Calculated properties

Formula; Space group; Case; Method; Remark; Result
PtCaGeSi2; I4mm, #107; -; mBEEF; -; E_form -0.63 eV/atom
MgCuZn2; I-4m2; -; DFT-PBEsol; -; "DOS near EF (about ±0.2 eV) 0.246 states/eV per atom; ⟨vF⟩ 11.29 10⁵ m/s; Hill-averaged shear modulus GH 20.11 GPa; aggregate Young's modulus Y (VRH) 55.94 GPa; elastic stiffness c11 132.0 GPa; elastic stiffness c12 44.14 GPa"
InScAl3N5; R3m; -2.4% uniaxial strain along [0001]; DFT-HSE06; -; "calculated minimum direct energy gap 2.938 eV; E_strained − E_unstrained 7.535 meV atom⁻¹; σ_uniaxial (tensile > 0) -8.186 GPa"
Hg2Zn3CdSe6; P1; -; DFT-PBEsol; -; mean atomic volume 25.3 Å³/atom
Ti2TaSb; P4/mmm; on the lattice of Ti2TaBi; TPSS; -; "DOS near EF (about ±0.2 eV) 0.760 states/eV per atom; ⟨vF⟩ 3.232 10⁵ m/s"
InPd6Hf; P4/mmm, #123; -; DFT-HSE06; -; calculated band gap 0.00 eV
In2Al2PAsSb2; Fmm2, #42; -1% uniaxial strain along [100]; HSEsol; without LO-TO splitting; highest optical phonon frequency at Γ 383 cm^-1
GaYBAs3; C2221, #20; -; DFT-r2SCAN; doubtful; hole conductivity effective mass (directional harmonic mean) 0.229 m_0
IrAl5; Pmmm; -; PET-OMat-S (machine-learned potential); -; lowest zone-center optical phonon frequency (negative if imaginary) 108.3 cm^-1
NaGeP; R3m, #160; -; MS1; -; electron effective mass 0.29 m_0
CdCu2GeSTe3; Cm, #8; -; AM05; doubtful: it includes the strain energy of another functional's geometry; E_form -0.18 eV/atom
MoN2F4; P-1; at 4 GPa; r2SCAN+rVV10; without LO-TO splitting; highest optical phonon frequency at Γ 2418 cm^-1
Rb5CsCl2Br4; C2/m, #12; -; r2SCAN+D3(BJ); -; "hole conductivity effective mass (directional harmonic mean) 1.814 m_0; mixing energy relative to Cs3ClBr2 and Rb3ClBr2 in the Immm structure 2.680 meV atom⁻¹"
YTiSb; P4/nmm; -; DFT-HSE06; -; mean atomic volume 23.0 Å³/atom
Ti2Mo2S5Se3; P3m1; +3.38% shear strain between [11-20] and [1-100]; rVV10; -; "DOS near EF (about ±0.4 eV) 0.303 states/eV per atom; E_strained − E_unstrained 3.618 meV atom⁻¹; shear stress τ 1.731 GPa"
WC-type MoN; -; -; MS0; -; "DOS near EF (about ±0.2 eV) 0.525 states/eV per atom; ⟨vF⟩ 6.622 10⁵ m/s"